| compound | symmetry | case | theory | remark | result |
|---|---|---|---|---|---|
| Al2Ru | #139 | (1 0 1) slab, 11.7 Å thick | PBEsol | doubtful | electron work function 4.34 eV |
| Mo2ReS5Te | Cm | sheet, 1 layer | HSE06+D3(BJ) | doubtful | electron work function 4.87 eV |
| Pt2SnSTe4Se | #8 | - | PET-MAD-S 1.6 (machine-learned potential) | doubtful: it includes the strain energy of another functional's geometry | mixing energy relative to SnPt2SSe5 and SnPt2STe5 in the Cm structure -4.596 meV per atom |
| Ni2TlSe2 | I4/mmm | neutral Se-on-Ni antisite, 25-atom cell | r2SCAN | - | N(E) within ~0.4 eV of E_F 0.714 states/eV per atom |